Computed values

r2SCAN run on Sr2MnPd3Sb4 (P-4m2, #115) finished: partial DOS of Sr 4d states at EF per eV and Sr atom = 0.19, partial DOS of Mn 3d states at EF per eV and Mn atom = 0.28, partial DOS of Pd 4d states at EF per eV and Pd atom = 0.24, partial DOS of Sb 5s states at EF per eV and Sb atom = 0.026, partial DOS of Sb 5p states at EF per eV and Sb atom = 0.36
r2SCAN+rVV10 run on C17H14BrMnN2O4S (P-1, #2) finished: EFG tensor eigenvalue Vzz for Mn = 3.53 ×10²¹ V/m², (Vxx − Vyy)/Vzz at the Mn site = 0.52, magnitude of e²qQ/h at the Mn site = 28.2 MHz, highest NQR transition frequency for Mn = 8.07 MHz, EFG tensor eigenvalue Vzz for S = -23.1 ×10²¹ V/m², (Vxx − Vyy)/Vzz at the S site = 0.79